DFT (r2SCAN) run on Hf-site In near the a-HfO2/a-InGaZnO4 interface, distance to interface 1 = 1.5 Å, in a-HfO2, O coordination number 6 (remark: one site in one model; includes a wider rearrangement of the stack; involves a charge at which the stack's own anions bond to each other; not converged with the cell's size; the same calculation in HSE06 missed its lab check) finished: trap energy ET − EV for the +1/-1 transition, with respect to the a-InGaZnO4 valence band = 0.75 eV